Calculated properties

According to r2SCAN, orthorhombic Ga₂NiZr [No. 63] has a mean Zr Bader volume of 14.5 Å3, a mean Ni Bader volume of 14.7 Å3 and a mean Ga Bader volume of 15.9 Å3.
According to r2SCAN, hexagonal Zn₆TiZr [No. 187] has a 400–700 nm absorption cross section per volume of a sphere in water in the small-particle limit of 16 μm²/μm³ and a 700–1350 nm absorption cross section per volume of a sphere in water in the small-particle limit of 5.2 μm²/μm³.
According to r2SCAN, tetragonal Al₂CuIr₂CoZr₂ [No. 115] has a density of electronic states at εF of 0.47 per eV per atom.
According to r2SCAN, monoclinic GaPt₃Ni₈ [No. 8] has a number of electrons in occupied 3d states per Ni atom of 8.8, a normalized first moment of the occupied Ni 3d projected density of states about EF of -2.12 eV, a number of electrons in occupied 5d states per Pt atom of 9.0, a normalized first moment of the occupied Pt 5d projected density of states about EF of -3.92 eV, a number of electrons in occupied 4s states per Ga atom of 1.2 and a normalized first moment of the occupied Ga 4s projected density of states about EF of -7.83 eV.